{"compound": "orthorhombic CaEu₃Ni₄", "space_group": "Pmm2", "method": "DFT-r2SCAN", "crystal density [g/cc]": 6.78, "decomposition energy (negative if stable) [meV atom⁻¹]": 44, "energy of cohesion [eV atom⁻¹]": 3.50, "density of states at the Fermi level [per eV per atom]": 0.92}
{"compound": "YO(OH)", "space_group": "P63mc", "method": "r2SCAN+rVV10", "crystal density [g/cc]": 4.77, "decomposition energy (negative if stable) [meV atom⁻¹]": 171, "energy of cohesion [eV atom⁻¹]": 5.84}
{"compound": "rhombohedral nickel monosulfide", "method": "DFT-PBE", "crystal density [g/cc]": 5.44, "decomposition energy (negative if stable) [meV atom⁻¹]": 9, "energy of cohesion [eV atom⁻¹]": 4.28, "density of states at the Fermi level [per eV per atom]": 0.51, "observed": "density = 5.5 g/cm³ (rhombohedral), cohesive energy = 4.12 eV per atom (millerite)"}
{"compound": "H3IO2", "space_group": "P1", "method": "r2SCAN+D4", "crystal density [g/cc]": 3.14, "decomposition energy (negative if stable) [meV atom⁻¹]": 81}